DFT results

| Crystal | Case | Theory | Remark | Result |
|---|---|---|---|---|
| non-crystalline InGaZnO4 | Zn atom (bonded to 5 O; to 4 O without the defect; 2.71 Å from the defect) at interstitial H (charge +1; as a hydroxyl; nearest metals Zn at 2.2 Å, Zn at 2.4 Å, Zn at 2.7 Å, In at 2.7 Å and In at 2.9 Å) | r2SCAN | such values missed their lab check; a learned potential made the glass | C_Q(⁶⁷Zn) -13.1 MHz; EFG asymmetry parameter η 0.74 |
| amorphous 4:2:3 indium-gallium-zinc oxide | Zn atom (bonded to 3 O and 1 H; to 4 O without the defect; 1.75 Å from the defect) at interstitial H (charge -1; as H on metal; nearest metals Zn at 1.7 Å, Zn at 1.8 Å, In at 2.4 Å, In at 3.2 Å and Ga at 3.2 Å) | LAK on r2SCAN geometries | such values missed their lab check; a learned potential made the glass; usually not the lowest form at this charge; includes a lasting rearrangement of the glass | C_Q(⁶⁷Zn) 17.7 MHz |
| amorphous Ga-Zn mixed oxide with a molar Ga-to-Zn ratio of 5:1 | Zn atom (bonded to 4 O; 2.92 Å from the defect) at an O vacancy holding two H (charge +2; as one H on metal and a hydroxyl; the missing O was bonded to 2 Ga and 2 Zn; nearest metals Ga at 1.8 Å, Zn at 2.2 Å, Ga at 2.3 Å, Zn at 2.5 Å and Ga at 3.2 Å) | r2SCAN | such values missed their lab check; a learned potential made the glass | C_Q(⁶⁷Zn) 14.2 MHz; EFG asymmetry parameter η 0.15 |
| amorphous In-Zn mixed oxide with a molar In-to-Zn ratio of 1:2 | Zn atom (bonded to 4 O and 1 H; to 4 O without the defect; 1.77 Å from the defect) at interstitial H (charge -1; as H on metal; nearest metals Zn at 1.7 Å, Zn at 1.7 Å, Zn at 1.8 Å, Zn at 2.8 Å and In at 3.2 Å) | r2SCAN | such values missed their lab check; a learned potential made the glass; it may ionize in a larger cell; usually not the lowest form at this charge | C_Q(⁶⁷Zn) -18.7 MHz; EFG asymmetry parameter η 0.56 |
| amorphous 1:1:4 indium-gallium-zinc oxide | Zn atom (neighbours O at 1.91, 1.99 and 2.06 Å; H at 1.69 Å; nearest metal Zn at 2.89 Å; 1.69 Å from the defect) at an O vacancy holding one H (charge +1; as H on metal; the missing O was bonded to 1 In and 3 Zn; nearest metals Zn at 1.7 Å, Zn at 1.9 Å, In at 2.2 Å, Zn at 2.5 Å and Ga at 3.6 Å) | r2SCAN | such values missed their lab check; a learned potential made the glass | C_Q(⁶⁷Zn) 35.2 MHz; EFG asymmetry parameter η 0.27 |
| amorphous In-Zn mixed oxide with a molar In-to-Zn ratio of 1:3 | Zn atom (bonded to 4 O; 2.54 Å from the defect) at interstitial H (charge -1; as a hydroxyl; nearest metals Zn at 2.3 Å, Zn at 2.4 Å, Zn at 2.5 Å, Zn at 2.7 Å and Zn at 2.9 Å) | HSE06 on r2SCAN geometries | such values missed their lab check; a learned potential made the glass; it may ionize in a larger cell; metals trap two of the electrons, and in HSE06 such forms are almost never as stable as charge +1; includes a lasting rearrangement of the glass | C_Q(⁶⁷Zn) -20.7 MHz |
| amorphous Ga-Zn mixed oxide with a molar Ga-to-Zn ratio of 1:2 | Zn atom (bonded to 4 O at 1.89 to 2.07 Å), defect-free, melt-quenched sample 2 | HSE06 on r2SCAN geometries | such values missed their lab check; a learned potential made the glass; the sign means little, as η is near 1 | C_Q(⁶⁷Zn) 22.5 MHz |
| amorphous 4:1:1 indium-gallium-zinc oxide | Zn atom (bonded to 4 O; to 5 O without the defect; 2.74 Å from the defect) at an O vacancy (charge +2; the missing O was bonded to 2 In, 1 Ga and 1 Zn; nearest metals Ga at 2.3 Å, In at 2.3 Å, In at 2.5 Å, Zn at 2.7 Å and In at 3.6 Å) | r2SCAN | such values missed their lab check; a learned potential made the glass; includes a lasting rearrangement of the glass | C_Q(⁶⁷Zn) 26.5 MHz; EFG asymmetry parameter η 0.61 |
| amorphous 2:2:1 indium-gallium-zinc oxide | Zn atom (bonded to 5 O at 1.97 to 2.14 Å), defect-free, melt-quenched sample 1 | HSE06 on r2SCAN geometries | such values missed their lab check; a learned potential made the glass | C_Q(⁶⁷Zn) 9.1 MHz |
| amorphous In-Ga-Zn oxide (In:Ga:Zn = 1:4:1) | Zn atom (bonded to 5 O at 1.91 to 2.41 Å), defect-free, quenched sample 1 | r2SCAN with semicore states | such values missed their lab check; a learned potential made the glass; the sign means little, as η is near 1 | C_Q(⁶⁷Zn) -25.2 MHz |
| amorphous Ga-Zn oxide (Ga:Zn = 1:5) | Zn atom (neighbours O at 1.87, 1.91 and 1.97 Å; nearest metal Ga at 2.88 Å; 2.3 Å from the defect) at an O vacancy (charge +2; the missing O was bonded to 1 Ga and 3 Zn; nearest metals Zn at 2.1 Å, Zn at 2.2 Å, Zn at 2.3 Å, Ga at 2.4 Å and Zn at 3.5 Å) | r2SCAN | such values missed their lab check; a learned potential made the glass; includes a lasting rearrangement of the glass | C_Q(⁶⁷Zn) 51.2 MHz; EFG asymmetry parameter η 0.25 |
| amorphous 1:3:6 indium-gallium-zinc oxide | Zn atom (bonded to 3 O and 1 H; to 4 O without the defect; 1.78 Å from the defect) at an O vacancy holding one H (charge +1; as H on metal; the missing O was bonded to 1 In, 1 Ga and 2 Zn; nearest metals Ga at 1.9 Å, Zn at 2.0 Å, Zn at 2.4 Å, In at 2.8 Å and Zn at 3.6 Å) | LAK on r2SCAN geometries | such values missed their lab check; a learned potential made the glass | C_Q(⁶⁷Zn) -24.3 MHz |
| amorphous 2:1:2 indium-gallium-zinc oxide | Zn atom (bonded to 5 O; to 4 O without the defect; 3.84 Å from the defect) at interstitial H (charge +1; as a hydroxyl; nearest metals In at 2.5 Å, Ga at 2.7 Å, In at 2.7 Å, In at 2.9 Å and Ga at 2.9 Å) | LAK on r2SCAN geometries | such values missed their lab check; a learned potential made the glass | C_Q(⁶⁷Zn) 16.8 MHz |
| amorphous In-Zn mixed oxide with a molar In-to-Zn ratio of 1:5 | Zn atom (bonded to 5 O; 2.42 Å from the defect) at interstitial H (charge +1; as a hydroxyl; nearest metals Zn at 2.4 Å, Zn at 2.4 Å, Zn at 2.6 Å, Zn at 2.7 Å and Zn at 2.7 Å) | r2SCAN | such values missed their lab check; a learned potential made the glass | C_Q(⁶⁷Zn) -12.4 MHz; EFG asymmetry parameter η 0.56 |
| amorphous 5:1:6 indium-gallium-zinc oxide | Zn atom (bonded to 4 O; 2.70 Å from the defect) at interstitial H (charge -1; as a hydroxyl; nearest metals In at 2.6 Å, Zn at 2.6 Å, In at 2.7 Å, Zn at 2.7 Å and In at 2.8 Å) | HSE06 on r2SCAN geometries | such values missed their lab check; a learned potential made the glass; the structure isn't a minimum in HSE06; it may ionize in a larger cell; metals trap two of the electrons, and in HSE06 such forms are almost never as stable as charge +1 | C_Q(⁶⁷Zn) 39.8 MHz |
| amorphous In-Ga-Zn oxide (In:Ga:Zn = 3:1:1) | Zn atom (bonded to 4 O; 3.79 Å from the defect) at interstitial H (charge -1; as H on metal; nearest metals In at 1.9 Å, In at 2.0 Å, In at 2.7 Å, Zn at 2.9 Å and In at 3.2 Å) | r2SCAN | such values missed their lab check; a learned potential made the glass; usually not the lowest form at this charge; includes a lasting rearrangement of the glass | C_Q(⁶⁷Zn) 21.6 MHz; EFG asymmetry parameter η 0.15 |